compound	case	functional	remark	result
second intermediate in the cleavage of the Si–O bond of the SiO2 cluster model Si(OH)F2-OSiH3 by OH⁻ in aqueous solution	4 further explicit waters, etchant at 1 mol/L, associative path; at this point: adduct	ωB97M-V/SMD//B3LYP-D4	-	Si(central)–O(leaving) Wiberg index 0.63; IAO net charge q(Si) of the central atom 1.94 e; q_IAO(leaving O) -1.01 e
first intermediate in the aqueous cleavage of the Si-O bond of Si(OH)3-OSi(CH3)3 (a cluster model of a silylated oxide or low-k film) by HF	3 further explicit waters, etchant at 1 mol/L, associative path; at this point: adduct	ωB97M-V/SMD//B3LYP-D4	-	Si(central)–O(leaving) Wiberg index 0.54; IAO net charge q(Si) of the central atom 1.90 e; q_IAO(leaving O) -0.97 e; Wiberg bond order (WBO) of the new silicon–fluorine bond 0.46
intermediate in the aqueous cleavage of the Si-O bond of Si(OH)3-OPO(OH)2 (a cluster model of phosphosilicate glass) by F⁻ with NH4⁺	3 further explicit waters, etchant at 1 mol/L, its parts already together, associative path; at this point: adduct	ωB97M-V/SMD//B3LYP-D4	-	Si(central)–O(leaving) Wiberg index 0.48; IAO net charge q(Si) of the central atom 1.92 e; q_IAO(leaving O) -0.99 e; Wiberg bond order (WBO) of the new silicon–fluorine bond 0.50
the third transition state in the aqueous cleavage of the Si-O bond of Si(OH)2-O in the ring Si(OH)2O(SiH2O)4 (a cluster model of SiO2) by HF with H3PO4	3 further explicit waters, etchant at 1 mol/L, its parts already together, associative path; at this point: Si-O breaks	ωB97M-V/SMD//B3LYP-D4	-	Si(central)–O(leaving) Wiberg index 0.19; IAO net charge q(Si) of the central atom 1.97 e; q_IAO(leaving O) -0.87 e
third intermediate (INT3) in the aqueous H3PO4 cleavage of the Si-O bond of SiF3-OSiH3, a cluster model of SiO2	6 further explicit waters, etchant at 1 mol/L, associative path; at this point: adduct	ωB97M-V/SMD//B3LYP-D4	-	Si(central)–O(leaving) Wiberg index 0.39; IAO net charge q(Si) of the central atom 1.94 e; q_IAO(leaving O) -0.84 e
second intermediate in the cleavage of the Si–O bond of the SiO2 cluster model Si(OH)2F-OSiH3 by OH⁻ in aqueous solution	6 further explicit waters, etchant at 1 mol/L, associative path; at this point: adduct	ωB97M-V/SMD//B3LYP-D4	-	Si(central)–O(leaving) Wiberg index 0.67; IAO net charge q(Si) of the central atom 1.90 e; q_IAO(leaving O) -1.03 e
intermediate in the aqueous cleavage of the Si-O bond of Si(OH)3-OH by water	1 further explicit water, in pure water, associative path; at this point: adduct	ωB97M-V/SMD//B3LYP-D4	-	Si(central)–O(leaving) Wiberg index 0.64; IAO net charge q(Si) of the central atom 1.89 e; q_IAO(leaving O) -0.95 e
the second transition state in the aqueous cleavage of the Si-O bond of SiF3-OGa(OH)2(H2O) (a cluster model of a silicate of Ga) by F⁻	3 further explicit waters, etchant at 1 mol/L, associative path; at this point: H transfer	ωB97M-V/SMD//B3LYP-D4	-	Si(central)–O(leaving) Wiberg index 0.66; IAO net charge q(Si) of the central atom 2.06 e; q_IAO(leaving O) -0.91 e
the first intermediate in the aqueous cleavage of the Si-O bond of SiF3-OSi(OH)F2 (a cluster model of SiO2) by water (helped by H3PO4)	3 further explicit waters, etchant at 1 mol/L, associative path; at this point: adduct	ωB97M-V/SMD//B3LYP-D4	-	Si(central)–O(leaving) Wiberg index 0.67; IAO net charge q(Si) of the central atom 2.06 e; q_IAO(leaving O) -1.03 e
first intermediate in the aqueous cleavage of the Si-O bond of Si(OH)3-OB(OH)3⁻ (a cluster model of borosilicate glass) by F⁻ with NH4⁺	3 further explicit waters, etchant at 1 mol/L, its parts already together, associative path; at this point: adduct	ωB97M-V/SMD//B3LYP-D4	-	Si(central)–O(leaving) Wiberg index 0.57; IAO net charge q(Si) of the central atom 1.89 e; q_IAO(leaving O) -0.88 e; Wiberg bond order (WBO) of the new silicon–fluorine bond 0.45
fifth transition state in the aqueous cleavage of the Si-O bond of SiF3-OAl(OH)3⁻ (a cluster model of a silicate of Al) by OH⁻	3 further explicit waters, etchant at 1 mol/L, associative path; at this point: H transfer	ωB97M-V/SMD//B3LYP-D4	continuum solvation is poor at so high a charge	Si(central)–O(leaving) Wiberg index 0.48; IAO net charge q(Si) of the central atom 1.93 e; q_IAO(leaving O) -0.86 e